Calculated properties

Task: estimate the LAK on r2SCAN geometries result for an In atom (bonded to 5 O; 3.88 Å from the defect) at interstitial H (charge -1; as H on metal; nearest metals Ga at 1.6 Å, Zn at 1.8 Å, Zn at 2.9 Å, Ga at 3.1 Å and Zn at 3.5 Å) in amorphous InGaZnO4 (remark: such values missed their lab check, which had only other elements; a learned potential made the glass; usually not the lowest form at this charge; includes a lasting rearrangement of the glass).
Answer: quadrupole coupling constant C_Q of ¹¹⁵In 246 MHz